{"compound": "freestanding ZrO₂ membrane with (100) faces and 6 cation layers, derived from the antipolar orthorhombic Pbca polymorph", "system": "reference cell for hkl: 10.1 × 5.3 × 5.1 Å, adsorbate loading per face: 3 H₂O per 27 Å²", "method": "PBEsol on r2SCAN+rVV10 geometries", "remark": "the same calculation in r2SCAN+rVV10 missed its lab check; the bare film is only metastable", "energy change from the bare film (per H2O taken up, negative if favorable) [eV]": -1.263}
{"compound": "t-Hf₀.₅Zr₀.₅O₂ (110) slab in vacuum (P42/nmc, 6 cation layers)", "system": "indexed with a = 3.6 Å, b = 3.6 Å, c = 5.2 Å, Hf and Zr on alternating planes, each surface with 1 × (2 F in place of one O) per 26 Å²", "method": "PBEsol on r2SCAN+rVV10 geometries", "remark": "not checked against measurements; the bare film is only metastable; it may have no barrier to the lower form; only metastable", "energy change from the bare film (per O replaced by 2 F, taking up HF and giving off H2O, negative if favorable) [eV]": -2.515}